Calculated properties

Crystal, Space group, Theory, Remark, Result
MnIr2Ga, Fm-3m, rev-vdW-DF2, without LO-TO splitting, highest zone-center phonon frequency 242 cm-1
Ta3Mo5, Im-3m, vdW-DF3-opt1, doubtful: it includes the strain energy of another functional's geometry, formation energy -0.16 eV/atom
N4Ta2TiZr, Pmm2, HSE06 hybrid DFT, -, density of states within about 0.2 eV of the Fermi level 0.244 states/eV per atom
Ba2CdS4Sr, Cmmm, HSE06 hybrid DFT, -, calculated smallest direct gap 2.268 eV